Simulation summary

PET-MAD-S 1.6 (machine-learned potential) gives trigonal BiInZnNi (P3m1) ((0001) biaxial strain, ε = +1%) a volume of 20.5 Å^3/atom.

PBE gives tetragonal Sn2RbTlI6 (P4/mmm) a volume of 48.9 Å^3/atom.

r2SCAN predicts that hexagonal Ir3Ti3GeSi2 (P-62m) has a density of electronic states g(E) within roughly 0.2 eV on either side of the Fermi level of 0.591 states/eV per atom.

PBEsol predicts that monoclinic Ge2SiN4 (Pm) has an effective mass of electrons of 0.33 m_e.

MACE-MPA-0 (machine-learned potential) gives orthorhombic SnBa2 (Pnma) (uniaxial strain ε = +4.5% along [001]) a volume of 44.0 Å^3/atom.

PBEsol gives tetragonal strontium hafnate (P4/mbm) a formation energy from the elements of -3.50 eV/atom. In the lab, SrHfO3 (monoclinic) shows a formation enthalpy of -1783.6 kJ/mol (298 K).

PBE gives orthorhombic ordered Sn0.25Ge0.75S (Cmmm) a ρ_calc of 4.555 g/cm³, a mean nearest-neighbor separation of 2.732 angstrom, a cell length a of 7.845 angstrom, a cell parameter along the b axis of 11.06 angstrom, a length of lattice vector c of 3.905 angstrom and a ⟨dNN⟩ (S site, 6-fold coordination) of 2.768 angstrom.

r2SCAN gives orthorhombic Nb2VScO8 (C222) (with the lattice vectors of ScAlNb2O8) a magnetic moment of 0.16 Bohr magnetons per atom.

PBE gives monoclinic ordered Ga0.75Al0.25As (Pm) a min. Ga–1NN distance of 2.492 angstrom and a d_max from Ga to its first coordination shell of 2.506 angstrom.

PW91 gives rocksalt zirconium mononitride (uniaxial ε_[001] = +3%, ε⊥ = 0) an electronic density of states at the Fermi level N(EF) of 0.353 states/eV per atom, an average vF of 9.690 10⁵ m/s, an energy difference ΔE with respect to the unstrained lattice of 15.91 meV/atom and a stress along the uniaxial loading direction (positive for tension) of 13.42 GPa.

revPBE+D3(BJ) predicts that a two-dimensional structure of ordered InGa0.5Al0.5Se3 (isotropic in-plane strain of +1.5%) has an ionization energy of 5.52 eV.

PBEsol predicts that bcc antimony has a B0 of 71 GPa. Experiment gives Sb (rhombohedral, R-3m) a bulk modulus of 38.2 GPa.

optB88-vdW gives tetragonal Al2Ru (I4/mmm) ((001) biaxial strain, ε = -0.5%) an energy difference ΔE with respect to the unstrained lattice of 0.657 meV/atom and an average in-plane stress (tensile positive) of -1.496 GPa.

MACE-MPA-0 (machine-learned potential) gives NbZr2TiO8 (C2/m) (remark: without LO-TO splitting) a highest-frequency Γ mode without LO–TO splitting of 660 cm⁻¹.

SCC-DFTB (tight binding) predicts that BC8 silicon ((001) biaxial strain, ε = -1%) has a theoretical bandgap energy of 0.00 eV. Experimentally, unstrained Si (BC8, Ia-3) has a band gap of 0.03 eV (direct).

r2SCAN+rVV10 gives HfOTe (P3m1) a volume of 19.8 Å^3/atom.

PW91 gives tetragonal Cu2Mg (I4/mmm) (uniaxial strain ε = -1.5% along [100]) a density of electronic states g(E) within roughly 0.2 eV on either side of the Fermi level of 0.318 states/eV per atom and an average vF of 10.45 10⁵ m/s.

vdW-DF-C09 predicts that rhombohedral SbFeO3 (R3m) (remark: not the ground state) has a maximum local spin moment of 2.938 Bohr magnetons.

SCAN predicts that wurtzite tin carbide (P6_3mc) has a theoretical bandgap energy of 1.03 eV.

MACE-MPA-0+D3(BJ) (machine-learned potential) predicts that cubic TiCd2SiO6 (Fm-3m) has a formation energy from the elements of -2.24 eV/atom.

GFN1-xTB (tight binding) gives CSi3 (P-4m2) a volume of 16.0 Å^3/atom.

r2SCAN gives monoclinic AlIn6P2As5 (Cm) a cell length a of 18.43 angstrom, a cell parameter along the b axis of 4.232 angstrom, a length of lattice vector c of 10.37 angstrom, a ρ_calc of 5.102 g/cm³, a mean nearest-neighbor separation of 2.547 angstrom and a conventional-cell β of 112.0 degrees.

PBE+D3(BJ) gives monoclinic ReMo3S5Se3 (Cm) ((100) biaxial strain, ε = -1.2%) a density of electronic states g(E) within roughly 0.4 eV on either side of the Fermi level of 0.238 states/eV per atom, an energy difference ΔE with respect to the unstrained lattice of 3.767 meV/atom and an average in-plane stress (tensile positive) of -2.711 GPa.

WC gives orthorhombic CuScSTe (Pmm2) (uniaxial strain ε = -1% along [001]) a theoretical bandgap energy of 0.00 eV.

optB88-vdW predicts that orthorhombic ZrPbCl6 (Pmma) has a volume of 27.9 Å^3/atom.

PBEsol gives tetragonal tungsten(VI) oxide (P4/nmm) ((001) biaxial strain, ε = -1%) a (001) out-of-plane strain of 0.908 %.

PET-OMAD-S (machine-learned potential) gives B2 AlSc ((001) biaxial strain, ε = +1.2%) (remark: without LO-TO splitting) a highest-frequency Γ mode without LO–TO splitting of 288 cm⁻¹.

r2SCAN predicts that orthorhombic W7HfN8 (Cmmm) has a volume of 10.6 Å^3/atom.

PBE predicts that trigonal Lu2Y2La2O9 (P3m1) (uniaxial strain ε = +1.2% along [0001]) has an energy difference ΔE with respect to the unstrained lattice of 0.725 meV/atom and a stress along the uniaxial loading direction (positive for tension) of 1.338 GPa.

PBE gives vacancy-ordered double perovskite Cs2PbCl6 (Fm-3m) (at 3 GPa) a theoretical bandgap energy of 1.00 eV.

r2SCAN gives rhombohedral Co9WTa2 (R3m) (remark: doubtful: it includes the strain energy of another functional's geometry) a formation energy from the elements of -0.02 eV/atom.

PBE predicts that tetragonal Mg2CaLi (P4/mmm) (+3.6% equibiaxial strain in (001), other strain components zero) (remark: without LO-TO splitting) has a highest-frequency Γ mode without LO–TO splitting of 270 cm⁻¹.